Compound & Space group & System & Method & Remark & Result \\
\hline
Al$_3$GaP$_4$ & P$\bar{4}$3m, no. 215 & hafnium on the aluminum site, an ordered alloy, in the growth that favours it most, with chemical potentials relative to the elements of -1.82 eV for Hf and -0.44 eV for Al & r2SCAN with HSE06 band edges & not checked against measurements & formation energy with Fermi level at valence band top (charge +1) 0.92 eV; formation energy with Fermi level in mid gap 2.07 eV \\
alpha-Al$_2$O$_3$ & R$\bar{3}$c, no. 167 & carbon on the oxygen site, with the pure elements as reservoirs & HSE06 & not checked against measurements & formation energy with Fermi level at valence band top (charge +5) -2.24 eV \\
Al$_4$Sb$_3$As & P$\bar{4}$3m, no. 215 & manganese on the aluminum site, an ordered alloy, in the growth that favours it most, with chemical potentials relative to the elements of -0.43 eV for Mn and -0.3 eV for Al & r2SCAN+rVV10 with HSE06 band edges & not converged with the cell's size; not checked against measurements & formation energy with Fermi level at valence band top (charge 0) 1.20 eV \\
CdMg$_3$Te$_4$ & P$\bar{4}$3m, no. 215 & chlorine at an interstitial site, an ordered alloy, in the growth that favours it most, with chemical potentials relative to the elements of -2.36 eV for Cl & r2SCAN+rVV10 with HSE06 band edges & a lower state may be missing; the guest may have taken a host atom's site; not checked against measurements & formation energy with Fermi level at valence band top (charge +1) 1.10 eV \\
Zn$_7$MgSe$_8$ & F$\bar{4}$3m, no. 216 & platinum at an interstitial site, an ordered alloy, in the growth that favours it most, with chemical potentials relative to the elements of -0.18 eV for Pt & r2SCAN with HSE06 band edges & a lower state may be missing; an unsure finite-size correction; not checked against measurements & formation energy with Fermi level at valence band top (charge +3) 1.90 eV \\
Al$_3$InAs$_4$ & P$\bar{4}$3m, no. 215 & scandium on the indium site, an ordered alloy, in the growth that favours it most, with chemical potentials relative to the elements of -3.19 eV for Sc and -0.78 eV for In & r2SCAN with HSE06 band edges & not checked against measurements & formation energy with Fermi level at valence band top (charge 0) 1.42 eV; formation energy with Fermi level at valence band top (charge -1) 3.81 eV; formation energy with Fermi level in mid gap 1.42 eV \\
Al$_2$MgO$_4$ spinel & Fd$\bar{3}$m, no. 227 & cadmium on the aluminum site, in the growth that favours it most, with chemical potentials relative to the elements of -1.42 eV for Cd and -6.77 eV for Al & r2SCAN with HSE06 band edges + a polaron self-interaction correction & not converged with the cell's size; not checked against measurements & formation energy with Fermi level at valence band top (charge 0) 2.35 eV \\
B-Nb2O5 & C2/c & Pt on Nb's site, in the growth that favours it most, with chemical potentials relative to the elements of 0 eV for Pt and -7.36 eV for Nb & r2SCAN with HSE06 band edges & the defect may not keep this charge in a larger cell; not checked against measurements & formation energy with Fermi level at valence band top (charge +3) -0.07 eV \\
BiSbTe$_3$ & P2/m, no. 10 & tungsten on the bismuth site, an ordered alloy, in the growth that favours it most, with chemical potentials relative to the elements of 0 eV for W and -0.42 eV for Bi & r2SCAN+rVV10 with HSE06 band edges & an unsure finite-size correction; a lower state may be missing; not checked against measurements & formation energy with Fermi level at valence band top (charge -1) 2.82 eV \\
Si$_2$CN$_4$ & Aea2, no. 41 & scandium on the carbon site, with chemical potentials relative to the elements of -4.75 eV for Sc and 0 eV for C & r2SCAN with HSE06 band edges & the host itself is unstable; the chemical potentials are unsure; not converged with the cell's size; not checked against measurements & formation energy with Fermi level at valence band top (charge +2) 2.05 eV; formation energy with Fermi level at valence band top (charge +1) 3.65 eV; formation energy with Fermi level at valence band top (charge 0) 5.31 eV; formation energy with Fermi level at valence band top (charge -1) 8.22 eV; formation energy with Fermi level at valence band top (charge -2) 12.69 eV; formation energy with Fermi level in mid gap 5.31 eV \\
galena (PbS) & Fm$\bar{3}$m, no. 225 & gold on the lead site, in the growth that favours it most, with chemical potentials relative to the elements of 0 eV for Au and -1.16 eV for Pb & r2SCAN+rVV10 with HSE06 band edges + a hydrogenic model with r2SCAN's band mass & not checked against measurements & formation energy with Fermi level at valence band top (charge 0) 0.95 eV \\
alpha-quartz GeO2 & P3121 & interstitial Mo, in the growth that favours it most, with chemical potentials relative to the elements of -1.06 eV for Mo & r2SCAN with HSE06 band edges & a lower state may be missing; not checked against measurements & formation energy with Fermi level at valence band top (charge +1) 0.64 eV \\
InSb-I & - & gold at an interstitial site, in the growth that favours it most, with chemical potentials relative to the elements of -0.14 eV for Au & r2SCAN+rVV10 with HSE06 band edges & an unsure finite-size correction; a lower state may be missing; not checked against measurements & formation energy with Fermi level at valence band top (charge +1) 0.89 eV; formation energy with Fermi level in mid gap 1.07 eV \\
Al$_7$GaN$_8$ & Cm, no. 8 & lithium at an interstitial site, an ordered alloy, in the growth that favours it most, with chemical potentials relative to the elements of -0.55 eV for Li & r2SCAN with HSE06 band edges + a hydrogenic model with r2SCAN's band mass & a lower state may be missing; not checked against measurements & formation energy with Fermi level at valence band top (charge 0) 4.23 eV \\
antiferroelectric ZrPbO$_3$ & - & rhenium on the lead site, on the 4h site with 8 O neighbours at a mean 2.73 Å, in the growth that favours it most, with chemical potentials relative to the elements of 0 eV for Re and -0.02 eV for Pb & r2SCAN with HSE06 band edges & not checked against measurements & formation energy with Fermi level at valence band top (charge -2) 9.38 eV; formation energy with Fermi level at valence band top (charge -3) 12.41 eV; formation energy with Fermi level in mid gap 2.27 eV \\
bixbyite Dy$_2$O$_3$ & - & calcium on the dysprosium site, on the 8a site with 6 O neighbours at a mean 2.28 Å, in the growth that favours it most, with chemical potentials relative to the elements of -5.31 eV for Ca and -7.83 eV for Dy & r2SCAN with HSE06 band edges & the guest's 4f shell is frozen; not checked against measurements & formation energy with Fermi level at valence band top (charge +1) 1.19 eV; formation energy with Fermi level in mid gap -0.18 eV \\
Zn$_4$SeS$_3$ & P$\bar{4}$3m, no. 215 & silver on the zinc site, an ordered alloy, in the growth that favours it most, with chemical potentials relative to the elements of -0.18 eV for Ag and -1.66 eV for Zn & r2SCAN with HSE06 band edges & not checked against measurements & formation energy with Fermi level at valence band top (charge +2) 1.86 eV; formation energy with Fermi level at valence band top (charge -1) 1.95 eV \\
ZnMgO$_2$ & Pmc2$_1$, no. 26 & iridium on the zinc site, an ordered alloy, in the growth that favours it most, with chemical potentials relative to the elements of 0 eV for Ir and -1.86 eV for Zn & r2SCAN with HSE06 band edges & the host itself is unstable; the chemical potentials are unsure; an unsure finite-size correction; not checked against measurements & formation energy with Fermi level at valence band top (charge +3) -1.34 eV \\
monoclinic As2Se3 & P21/c & interstitial Ni, in the growth that favours it most, with chemical potentials relative to the elements of -0.76 eV for Ni & r2SCAN+rVV10 with HSE06 band edges & a lower state may be missing; not checked against measurements & formation energy with Fermi level at valence band top (charge +3) -0.01 eV; formation energy with Fermi level at valence band top (charge +2) -0.24 eV; formation energy with Fermi level at valence band top (charge +1) 0.27 eV; formation energy with Fermi level at valence band top (charge 0) 1.00 eV; formation energy with Fermi level at valence band top (charge -1) 2.80 eV; formation energy with Fermi level at valence band top (charge -2) 4.58 eV \\
InAlP2 & P-4m2 & vanadium (V, which isn't a vacancy) on In's site, in the growth that favours it most, with chemical potentials relative to the elements of -1.72 eV for V and -0.63 eV for In & r2SCAN with HSE06 band edges & not checked against measurements & formation energy with Fermi level at valence band top (charge +2) 1.44 eV; formation energy with Fermi level at valence band top (charge +1) 1.13 eV; formation energy with Fermi level at valence band top (charge 0) 1.44 eV; formation energy with Fermi level at valence band top (charge -1) 3.23 eV; formation energy with Fermi level at valence band top (charge -2) 5.89 eV; formation energy with Fermi level in mid gap 1.44 eV \\
luzonite AlGa$_3$As$_4$ & - & gold on the gallium site, an ordered alloy, in the growth that favours it most, with chemical potentials relative to the elements of 0 eV for Au and -0.83 eV for Ga & r2SCAN with HSE06 band edges & not checked against measurements & formation energy with Fermi level at valence band top (charge -1) 2.25 eV; formation energy with Fermi level at valence band top (charge -2) 3.11 eV; formation energy with Fermi level in mid gap 1.41 eV \\
tellurobismuthite (Bi$_2$Te$_3$) & - & barium on the bismuth site, in the growth that favours it most, with chemical potentials relative to the elements of -3.95 eV for Ba and -0.28 eV for Bi & r2SCAN+rVV10 with HSE06 band edges + a hydrogenic model with r2SCAN's band mass & not checked against measurements & formation energy with Fermi level at valence band top (charge 0) 1.34 eV \\
AlGa$_7$As$_8$ & F$\bar{4}$3m, no. 216 & cobalt on the aluminum site, an ordered alloy, in the growth that favours it most, with chemical potentials relative to the elements of -0.17 eV for Co and -0.91 eV for Al & r2SCAN with HSE06 band edges & not checked against measurements & formation energy with Fermi level at valence band top (charge 0) 1.41 eV; formation energy with Fermi level at valence band top (charge -1) 1.62 eV; formation energy with Fermi level at valence band top (charge -2) 3.29 eV; formation energy with Fermi level in mid gap 0.88 eV \\